[HISS] a Si vacancy near the interface of SiO2 on the polar faces of 4H-SiC, 0.7 Å into the 4H-SiC from interface 1, the Si face, (0001), of 4H-SiC against SiO2, at a site bonded to 3 C + 1 O (remark: one site in one model; one charge is only metastable; not converged with the cell's size; the same calculation in HSE06 missed its lab check): transition level above valence band of 4H-SiC (-3/-4) = 3.98 eV
[HISS] Si dangling bond (backed by three C) with N in place of the Si near the interface of Al2O3 on 4H-SiC(0001), interface 1 (Al2O3 on the silicon face, (0001), of 4H-SiC), 0.9 Å into the 4H-SiC (remark: one site in one model; a metastable level in HSE06; the same calculation in HSE06 missed its lab check): transition level above valence band of 4H-SiC (0/-1) = 3.42 eV, transition level above valence band of 4H-SiC (-1/-2) = 3.50 eV